Calculated properties

Calculations on Ag_Mg in MgO (in its lowest form at each charge) with DD-r2SCAN (remark: not checked against measurements) yield a relaxation volume for q = -1, EF at the VBM of 11.9 Å³, a relaxation volume at charge -1, Fermi level at the bottom of the conduction band of 1.5 Å³, a dE_f/dε_∥ ((001) biaxial strain, tension positive, charge state -1, EF = E_VBM) of -188 meV/% and a dE_f/dε (uniaxial stress ∥ [110], tensile ε > 0, q = -1, EF = E_VBM) of -88 meV/%.
Calculations on the (F_O + F_i) complex in monoclinic HfO2 (P21/c) (in its lowest form at each charge) with DFT-HSE06 (remark: not checked against measurements) yield a relaxation volume in charge state 0 of 0.7 Å³, a strain derivative of the formation energy in charge state 0 under tensile biaxial strain in the (001) plane of 12 meV/% and a strain coefficient of the formation energy for uniaxial stress along [100], tension positive, charge state q = 0 of 39 meV/%.
Calculations on Ga_Ge in rutile GeO2 (in its lowest form at each charge) with DFT-HSE06 (remark: not checked against measurements) yield a relaxation volume for q = -1, EF at the VBM of 3.2 Å³, a relaxation volume at charge -1, Fermi level at the bottom of the conduction band of -5.2 Å³, a dE_f/dε_∥ ((001) biaxial strain, tension positive, charge state -1, EF = E_VBM) of -56 meV/% and a dE_f/dε (uniaxial stress ∥ [100], tensile ε > 0, q = -1, EF = E_VBM) of -15 meV/%.
Calculations on Ta_Ru in AlRu (Pm-3m) with DFT-r2SCAN yield a ΔV_rel, 216-site supercell of 7.3 Å³, a minimum interatomic distance between the defect atom and Al of 2.77 Å and a Bader charge on the Ta point-defect atom of 0.79 e.
Calculations on H interstitial migration in AlIr (Pm-3m) (at the highest saddle for diffusion in three dimensions, H next to 1 Ir and 2 Al) with DFT-r2SCAN (remark: the real crystal is probably full of vacancies, unlike this ideal one; rough, from a coarse k-mesh) yield an Ω_rel of 4.8 Å³.
With DFT-r2SCAN, we obtain for Pd_Al in AlPd (P213) a ΔV_rel, 216-site supercell of 3.2 Å³, a minimum interatomic distance between the defect atom and Pd of 2.71 Å and a Bader charge on the Pd point-defect atom of -0.49 e.
With DFT-r2SCAN, we obtain for Hf on Si's site in alpha-quartz SiO2 (P3221) (in its lowest form at each charge) (remark: not checked against measurements) a relaxation volume in charge state 0 of 21.7 Å³, a strain derivative of the formation energy in charge state 0 under tensile biaxial strain in the (001) plane of -91 meV/%, a strain sensitivity of the defect formation energy under [100] uniaxial tensile stress, signed minimum over orientations (q = 0) of -66 meV/% and a rate of change of the formation energy with uniaxial-stress tensile strain along [100], q = 0, highest value over orientations of 19 meV/%.
Calculations on Fe_i in 4H-SiC (in the lowest form on its migration path) with DFT-r2SCAN (remark: a rival form or path lies close; not checked against measurements) yield a relaxation volume in charge state 0 of 9.8 Å³.
Calculations on Be_C in C (Fd-3m) (in its lowest form at each charge) with DD-r2SCAN yield a relaxation volume for q = -2, EF at the VBM of 4.1 Å³, a relaxation volume at charge -2, Fermi level at the bottom of the conduction band of 2.3 Å³, a dE_f/dε_∥ ((001) biaxial strain, tension positive, charge state -2, EF = E_VBM) of -212 meV/% and a dE_f/dε (uniaxial stress ∥ [110], tensile ε > 0, q = -2, EF = E_VBM) of -105 meV/%.
Calculations on N on O's site in θ-Al2O3 (C2/m) (in its lowest form at each charge) with DD-r2SCAN (remark: not checked against measurements) yield a relaxation volume for q = +1, EF at the VBM of 3.9 Å³, a relaxation volume at charge +1, Fermi level at the bottom of the conduction band of 11.1 Å³, a dE_f/dε_∥ ((001) biaxial strain, tension positive, charge state +1, EF = E_VBM) of -244 meV/% and a dE_f/dε (uniaxial stress ∥ [100], tensile ε > 0, q = +1, EF = E_VBM) of -142 meV/%.
With DFT-r2SCAN, we obtain for the (V_Ga + H_i) complex in GaN (in its lowest form at each charge) (remark: not checked against measurements) a relaxation volume for q = -2, EF at the VBM of 1.7 Å³, a relaxation volume at charge -2, Fermi level at the bottom of the conduction band of -9.7 Å³, a dE_f/dε_∥ ((001) biaxial strain, tension positive, charge state -2, EF = E_VBM) of 27 meV/%, a dE_f/dε for uniaxial stress ∥ [100] (ε > 0 in tension, q = -2, EF = E_VBM, min. over orientations) of -3 meV/% and a maximum strain derivative of the defect formation energy over orientations, uniaxial tension along [100], charge state -2, Fermi level at the VBM of 15 meV/%.
Calculations on H interstitial migration in Re (P63/mmc) (at the highest saddle for diffusion along [001], H next to 3 Re) with DFT-r2SCAN (remark: rough, from a coarse k-mesh) yield an Ω_rel of 2.8 Å³.
Calculations on Re_Si in Si (in its lowest form at each charge) with DFT-r2SCAN yield a relaxation volume in charge state 0 of 1.7 Å³, a min. slope of formation energy vs. (001) biaxial tensile strain across orientational variants of the defect, charge 0 of -22 meV/%, an upper bound over defect orientations of the formation energy change per unit tensile biaxial strain in the (001) plane, defect charge 0 of 4 meV/%, a strain sensitivity of the defect formation energy under [110] uniaxial tensile stress, signed minimum over orientations (q = 0) of -10 meV/% and a rate of change of the formation energy with uniaxial-stress tensile strain along [110], q = 0, highest value over orientations of 2 meV/%.
Calculations on V_Ga in monoclinic Ga2O3 (in its lowest form at each charge) with DFT-r2SCAN (remark: not checked against measurements) yield a relaxation volume for q = -3, EF at the VBM of 4.1 Å³, a relaxation volume at charge -3, Fermi level at the bottom of the conduction band of -17.5 Å³, a dE_f/dε_∥ ((001) biaxial strain, tension positive, charge state -3, EF = E_VBM) of 17 meV/% and a dE_f/dε (uniaxial stress ∥ [100], tensile ε > 0, q = -3, EF = E_VBM) of -83 meV/%.
Calculations on the (Mg_Al + V_N) complex in AlN (in its lowest form at each charge) with DFT-HSE06 (remark: not checked against measurements) yield a relaxation volume in charge state 0 of 2.7 Å³, a strain derivative of the formation energy in charge state 0 under tensile biaxial strain in the (001) plane of -72 meV/%, a strain sensitivity of the defect formation energy under [100] uniaxial tensile stress, signed minimum over orientations (q = 0) of -28 meV/% and a rate of change of the formation energy with uniaxial-stress tensile strain along [100], q = 0, highest value over orientations of -21 meV/%.
Calculations on Nb_Ni in CaF2-type NiSi2 with RPBE (remark: not checked against measurements) yield an Ω_rel of 14.2 Å³, a local magnetic moment on the solute atom of 0.0 Bohr magnetons, a ΔM_tot (defective minus pristine cell) of 0.0 Bohr magnetons, a formation energy sensitivity to equibiaxial tensile strain in the (001) plane, ∂E_form/∂ε of -71 meV/% and a dE_f/dε (uniaxial stress ∥ [100], tensile ε > 0) of -21 meV/%.
Calculations on O_i in IrSi (Pnma) (most stable site, O next to 1 Si and 3 Ir) with DFT-r2SCAN (remark: rough, from a coarse k-mesh) yield an Ω_rel of 10.4 Å³.
With DD-r2SCAN, we obtain for the (F_O + W_Hf) complex in ordered Hf0.5Zr0.5O2 (Pc) (an ordered alloy, in its lowest form at each charge) (remark: not checked against measurements) a relaxation volume for q = +1, EF at the VBM of -1.9 Å³ and a relaxation volume at charge +1, Fermi level at the bottom of the conduction band of 0.2 Å³.
With DFT-HSE06, we obtain for the (O_N + P_Si) complex in beta-Si3N4 (in its lowest form at each charge) (remark: not checked against measurements) a relaxation volume in charge state 0 of 0.1 Å³, a strain derivative of the formation energy in charge state 0 under tensile biaxial strain in the (001) plane of -111 meV/%, a strain sensitivity of the defect formation energy under [100] uniaxial tensile stress, signed minimum over orientations (q = 0) of -66 meV/% and a rate of change of the formation energy with uniaxial-stress tensile strain along [100], q = 0, highest value over orientations of 12 meV/%.
Calculations on Na_Ca in CaF2 (Fm-3m) (in its lowest form at each charge) with DFT-r2SCAN (remark: not checked against measurements) yield a relaxation volume in charge state 0 of 2.6 Å³.
With RPBE, we obtain for O interstitial migration in Co (P63/mmc) (ferromagnetic, at the highest saddle for diffusion in three dimensions, O next to 4 Co) (remark: rough, from a coarse k-mesh) an Ω_rel of 12.1 Å³.
With DFT-r2SCAN, we obtain for the (O_N + V_N) complex in Si2N2O (Cmc21) (in its lowest form at each charge) (remark: not checked against measurements) a relaxation volume for q = -2, EF at the VBM of 8.9 Å³, a relaxation volume at charge -2, Fermi level at the bottom of the conduction band of -12.4 Å³, a dE_f/dε_∥ ((001) biaxial strain, tension positive, charge state -2, EF = E_VBM) of -127 meV/% and a dE_f/dε (uniaxial stress ∥ [100], tensile ε > 0, q = -2, EF = E_VBM) of -30 meV/%.
Calculations on N_i in Mo5Si3 (I4/mcm) with DFT-r2SCAN yield a ΔV_rel, 192-site supercell of 5.6 Å³, a minimum interatomic distance between the defect atom and Si of 1.83 Å and a Bader charge on the N point-defect atom of -2.13 e.
With DFT-r2SCAN, we obtain for H bound to the N vacancy in NbN (P-6m2) (H next to 6 Nb and 2 N) (remark: rough, from a coarse k-mesh) an Ω_rel of 0.8 Å³.
With DFT-r2SCAN, we obtain for Ag_Al in Al (remark: the same calculation in PBEsol missed its lab check) an Ω_rel of 1.7 Å³, a formation energy sensitivity to equibiaxial tensile strain in the (111) plane, ∂E_form/∂ε of -12 meV/% and a dE_f/dε (uniaxial stress ∥ [100], tensile ε > 0) of -3 meV/%.
Calculations on a pair made of substitutional vanadium and the vacancy in Ru (in the lowest form on its migration path) with RPBE (remark: a rival form or path lies close; the same calculation in PBEsol missed its lab check) yield an Ω_rel of -4.3 Å³.
With DFT-r2SCAN, we obtain for Co_B in c-BAs (in its lowest form at each charge) (remark: not checked against measurements) a relaxation volume for q = -1, EF at the VBM of 11.5 Å³, a relaxation volume at charge -1, Fermi level at the bottom of the conduction band of 12.6 Å³, a dE_f/dε_∥ ((001) biaxial strain, tension positive, charge state -1, EF = E_VBM) of -155 meV/% and a dE_f/dε (uniaxial stress ∥ [110], tensile ε > 0, q = -1, EF = E_VBM) of -76 meV/%.
With DFT-r2SCAN, we obtain for Al_Ta in TaAl3 (I4/mmm) (D022 structure) a ΔV_rel, 108-site supercell of 3.6 Å³ and a Bader charge of the Al antisite atom of 0.12 e.
With r2SCAN (VASP), we obtain for Ru substituting for Sc at the (111) antiphase boundary in ScAl3 (Pm-3m) (with a shift of 1/2[1-10]) a relaxation volume Ω_rel in the bulk-like region distant from the fault of -8.1 Å³.
With DFT-r2SCAN, we obtain for oxygen displaced off-center from the molybdenum lattice site in Mo3Si (Pm-3n) a ΔV_rel, 216-site supercell of -1.7 Å³, a minimum interatomic distance between the defect atom and Si of 1.73 Å, a distance of the O defect atom from the centre of its site of 1.34 Å and a Bader charge on the O point-defect atom of -1.45 e.
Calculations on H_i in Ti (P63/mmc) (most stable site, H next to 6 Ti) with DFT-r2SCAN (remark: rough, from a coarse k-mesh) yield an Ω_rel of 2.1 Å³.
Calculations on S_Si in zincblende Si0.5Ge0.5 (F-43m) (an ordered alloy, in its lowest form at each charge) with DFT-HSE06 (remark: not checked against measurements) yield a relaxation volume for q = +1, EF at the VBM of 4.2 Å³, a relaxation volume at charge +1, Fermi level at the bottom of the conduction band of 1.4 Å³, a dE_f/dε_∥ ((001) biaxial strain, tension positive, charge state +1, EF = E_VBM) of -29 meV/% and a dE_f/dε (uniaxial stress ∥ [110], tensile ε > 0, q = +1, EF = E_VBM) of -14 meV/%.